Simulation summary

compound & space group & system & theory & remark & log10 of the O tracer diffusivity (or its upper bound) at 1200 K in the defect-free crystal from universal MLIP molecular dynamics [cm²/s] & log10 of the O-ion conductivity (or its upper bound) at 1200 K in the defect-free crystal from MD with a universal machine-learning potential [S/cm] \\
\hline
Ba4Mn2Nb2O11 & I4/mmm, tetragonal & element: O, temperature: 1200, vacancies: 0 & PET-OMat, by classical dynamics & an upper limit & -6.90 & -1.64 \\